Computed values

At the DFT-r2SCAN level, a neutral P vacancy (site 1 of 3) in Nb8As3P5 (Cmm2) (32-atom cell, from the pure elements) shows an energy of formation of 4.42 eV.
At the MACE-MPA-0 (machine-learned potential) level, SrPd₂As₃P (Imm2) shows a max. Γ phonon freq. (computed cell) of 335.1 1/cm.
At the MS0 level, the (110) surface of W-Ni-Cu compound WNi₂Cu (P4/mmm) (t_film = 7.5 Å) (remark: doubtful: it includes the strain energy of another functional's geometry) shows a specific surface energy of 2.70 J m-2.
According to DFT-HSE06, the (110) surface of Ta-Fe-Al compound TaFe₄Al₃ (P4/mmm) (t_film = 8.3 Å) has a work function Φ of 4.59 eV.
At the mBEEF level, ordered CaMg₁.₅Zn₀.₅ (R3̄m) shows a density of electronic states g(E) within roughly 0.4 eV on either side of the Fermi level of 0.614 states/eV per atom.
At the DFT-r2SCAN level, MgMnBi₂S₄Cl₂(010) (C2/m) (t_film = 3.8 Å) (remark: not the ground state) shows a conduction band minimum below the vacuum level of 3.93 eV.
According to r²SCAN+D4, the (010) surface of RaMg₂S₃ (radium magnesium sulfide) (Immm) (t_film = 10.4 Å) has a conduction band minimum below the vacuum level of 2.32 eV.
According to DFT-PBEsol, CaRuBN (P4/nmm) has a volume of 12.7 Å3/atom.
According to PET-MAD-S 1.6 (machine-learned potential), ordered Al₀.₇₅Ga₀.₂₅Sb (P4̄3m) has a formation energy from the elements of -0.25 eV atom⁻¹.
According to DFT-PBEsol, the (010) surface of CuMnBiSe3 (P21/m) (5.9 Å film) (remark: not the ground state; doubtful: the gap is so narrow that the bands may be crossed or inverted) has a computed band-gap energy of 0.08 eV.
At the r²SCAN+D3(BJ) level, a neutral tellurium-on-tin antisite defect in SnTe₂ (tin telluride) (P3̄m1) (27-atom simulation cell) shows a density of electronic states g(E) within roughly 0.4 eV on either side of the Fermi level of 0.486 states/eV per atom.
At the DFT-r2SCAN level, the (101) surface of Cr4Ga (I4/m) (7.9 Å film) shows a mean nearest-neighbor separation of 2.304 Å, a film thickness (nucleus to nucleus) of 6.921 Å and a minimum interatomic distance of 2.189 Å.
At the rev-vdW-DF2 level, Ti₃C₂Si (P6₃/mmc) shows a density of electronic states g(E) within roughly 0.4 eV on either side of the Fermi level of 0.307 states/eV per atom.
At the vdW-DF3-opt2 level, Ir2CoNiRh2Al8 (Imm2) shows a density of electronic states g(E) within roughly 0.4 eV on either side of the Fermi level of 0.411 states/eV per atom.
At the DFT (LDA) level, a (110) film of ScNi (about 9 Å thick, with Cu for the outermost Ni) shows a work function Φ of 3.62 eV.
At the PBEsol+U level, a platinum atom occupying a scandium lattice site in delafossite ScCuO₂ (R3̄m) (1/7 substitution) shows a M_tot per cell of 1 μB and a largest single-site spin moment (m_max) of 0.509 μB.
At the DFT-HSE06 level, a barium atom occupying a lanthanum lattice site in Ca-La-Pd-Cu compound CaLaPdCu (Amm2) (1/6 substitution) (remark: doubtful: it includes the strain energy of another functional's geometry) shows a substitution energy of 0.66 eV.
According to DFT-HSE06, ScCuOS(101) (P4/nmm) (t_film = 9.9 Å) has a computed minimum vertical band gap of 2.774 eV.
At the DFT-HSE06 level, ZrTiNbN₃ (zirconium titanium niobium nitride) (C2/c) shows a density of electronic states g(E) within roughly 0.4 eV on either side of the Fermi level of 0.325 states/eV per atom.
According to DFT (LDA), TaMoReSe₆ (tantalum molybdenum rhenium selenide) (Cm) has a computed band-gap energy of 0.68 eV.
According to HSE03, the (110) surface of InAl5 (P4/mmm) (8.3 Å film) (remark: doubtful: it includes the strain energy of another functional's geometry) has a specific surface energy of 0.68 J m-2.
At the DD-PBE0 level, TlCrF₆ (thallium chromium fluoride) (R3̄) shows a computed largest eigenvalue gap in the neighborhood of the Fermi level of 4.219 eV, a computed energy of the lowest unoccupied state relative to the highest occupied state of 4.219 eV and a largest single-site spin moment (m_max) of 2.852 μB.
At the DFT-r2SCAN level, MnFe2Ga (Immm) shows a density of electronic states g(E) within roughly 0.2 eV on either side of the Fermi level of 0.639 states/eV per atom, an average electron speed at the Fermi level of 3.555 10⁵ m/s, a near-EF spin polarization of -45.86 % and a largest single-site spin moment (m_max) of 3.384 μB.
According to PET-MAD-S 1.6 (machine-learned potential), ScAuZnAl (F-43m) has a formation energy from the elements of -0.55 eV atom⁻¹.